We ran PBEsol molecular dynamics on one impact of a neutral 6.8 eV Xe atom on clean Pt(111) (incident axis tilted 45° from the surface normal, two top-layer Pt atoms 0.88 and 1.29 Å off axis, slab T = 0 K) (remark: not checked against measurements; one trajectory, not a mean) and found that its kinetic energy of the reflected Xe is 2.88 eV and its share of its energy that the reflected Xe keeps is 42.3 %.